Computed values

Q: What does HSE06 give for Mg on Zn's site next to a vacancy of Zn in wurtzite ZnO (P63mc) (charge 0, spin 1, about C1 symmetry, nucleus: Zn with 4 O at 1.94 to 2.01 Å, 2.01 Å from the atom with the most spin)?
A: The CQ(⁶⁷Zn) is 17.7 MHz, the η is 0.32, the spin-up minus spin-down electron count in the atom's Voronoi cell is 0.005 electrons, the s-projected spin magnetization within the atom's PAW sphere is -0.005 electrons, the p-orbital spin population in the atom's PAW sphere is -0.006 electrons and the integrated d spin density inside the atomic PAW sphere is 0.016 electrons.

Q: What does DD-PBE0 on HSE06 geometries give for a Vac_Ga-W_In pair in indium gallium zinc oxide (InGaZnO4) (P2/m) (Ga and Zn ordered in rows, charge +1, spin 1/2, on the In site with 6 O at a mean 2.19 Å, about C1 symmetry, nucleus: Zn with 4 O at 1.95 to 2.00 Å, 1.96 Å from the atom with the most spin) (remark: not fully relaxed)?
A: The CQ(⁶⁷Zn) is -8.37 MHz and the spin-up minus spin-down electron count in the atom's Voronoi cell is 0.009 electrons.